DFT results

Calculations on an O atom (bonded to 3 In and 1 Zn; 2.96 Å from the defect) at interstitial H (charge -1; as H on metal; nearest metals In at 1.7 Å, Zn at 1.8 Å, In at 2.1 Å, In at 3.3 Å and In at 3.4 Å) in amorphous InZnO_x (In/Zn = 2/1) with HSE06 on r2SCAN geometries (remark: such values missed their lab check; a learned potential made the glass; usually not the lowest form at this charge) yield a ¹⁷O quadrupole coupling constant (C_Q) of -1.13 MHz.
With r2SCAN ΔSCF, we obtain for an O atom (neighbours Ga at 1.82 Å (which has 4 O), Ga at 1.94 Å (5 O), In at 2.05 Å (5 O)) in a-InGaZnO (In:Ga:Zn = 1:2:1) (quenched sample no. 7, free of defects) (remark: not checked against measurements; a learned potential made the glass) a ΔEB(O 1s) with respect to the pristine-film O average of -0.14 eV.